First-principles data

1. Pm$\bar{3}$m TmIn$_{3}$(100) on Fd$\bar{3}$m germanium(100): r²SCAN+rVV10 (remark: this method failed a lab check: work of separation) interfacial work of separation 1.77 J m⁻²
2. Fm$\bar{3}$m lithium fluoride (100) on Fm$\bar{3}$m magnesium selenide (100), lattice match 2: r²SCAN+rVV10 interfacial work of separation 0.262 J m⁻², minimum atom–atom distance between film and substrate 2.14 Å, interfacial dipole shift -2.02 eV
3. Pbcn magnesium niobate (100) on Pbcn calcium metaniobate (100): r²SCAN+rVV10 interfacial work of separation 2.76 J m⁻², minimum atom–atom distance between film and substrate 2.09 Å, interfacial dipole shift 2.50 eV
4. I4$_{1}$/amd titanium dioxide (101) on F$\bar{4}$3m zinc sulfide (110): r²SCAN+rVV10 interfacial work of separation 0.969 J m⁻², minimum atom–atom distance between film and substrate 2.01 Å, interfacial dipole shift -0.279 eV